Crystal  System  Functional  Remark  Longitudinal sound speed along c at open circuit [km/s]
wurtzite AlN with In on 33.3% of the cation sites  (0001) film at +3% biaxial strain, one quasi-random Al32In16N48 cell  LDA  not checked against measurements  7.86